With r2SCAN+D3(BJ)-ATM, we obtain for YAgSSe (Cmm2) (+0.75% axial strain in the [010] direction) a volume of 23 Å³/atom.